LC-ωPBE-D3(BJ)/SMD//B3LYP-D4 run on aqueous-phase reaction of F⁻ with SiH(SiH₃)(OH)-SiH₃ (Si cluster model) that breaks the Si-Si bond, 3 additional explicit H₂O, etchant at 1 mol L⁻¹, associative reaction path (remark: this method missed its lab check; in ωB97M-V/SMD it lies below a neighboring minimum, so is no barrier from that side) finished: ΔG(separated reactants → H-transfer TS3) at 25 °C = 65.9 kJ/mol